compound & symmetry & theory & remark & bulk modulus divided by modulus of rigidity & speed of longitudinal sound waves [km s⁻¹] & shear wave velocity [km s⁻¹] & mean sound velocity vm [km s⁻¹] & Debye temperature TD [K] & minimum phonon thermal conductivity [W/mK] \\
\hline
rhombohedral AuIrS2 & R-3m & r2SCAN & - & 3.19 & 4.34 & 2.04 & 2.30 & 255 & 0.65 \\
tetragonal Bi6CaLa & P4/mmm & r²SCAN+rVV10 & metallic, and in good metals electrons carry most of the heat & 4.34 & 2.72 & 1.14 & 1.29 & 123 & 0.28 \\
triclinic AsBaFSe2 & P-1 & r²SCAN+rVV10 & - & 1.78 & 2.94 & 1.67 & 1.85 & 186 & 0.40 \\
monoclinic Ca3N6TaY2 & C2/m & r2SCAN & metallic, and in good metals electrons carry most of the heat & 1.57 & 7.02 & 4.12 & 4.57 & 566 & 1.5 \\
tetragonal CrFeMgO4 & P4_122 & r²SCAN+U & - & 2.41 & 7.98 & 4.13 & 4.62 & 626 & 1.9 \\
hexagonal AlLuO3 & P6_3/mmc & r2SCAN & - & 2.02 & 6.72 & 3.67 & 4.09 & 543 & 1.6 \\
monoclinic Al2Ca2Ga3 & C2/m & r2SCAN & metallic, and in good metals electrons carry most of the heat & 1.47 & 5.11 & 3.05 & 3.38 & 365 & 0.82 \\
monoclinic CuLa2Sn & P2_1/m & r2SCAN & metallic, and in good metals electrons carry most of the heat & 2.18 & 3.59 & 1.91 & 2.14 & 207 & 0.44 \\
tetragonal Ga2MgMnRh4 & P4/mmm & r2SCAN & metallic, and in good metals electrons carry most of the heat & 2.01 & 5.70 & 3.12 & 3.48 & 432 & 1.2 \\
orthorhombic CaPt6Sc5 & Cmmm & r2SCAN & metallic, and in good metals electrons carry most of the heat & 3.32 & 4.10 & 1.90 & 2.14 & 242 & 0.64 \\
bobierrite (Mg3(PO4)2·8H2O) & - & r²SCAN+rVV10 & - & 2.06 & 6.33 & 3.43 & 3.83 & 565 & 1.8 \\
monoclinic C4N4NiTl2 & P2_1/c & r2SCAN & - & 2.63 & 2.50 & 1.26 & 1.41 & 160 & 0.40 \\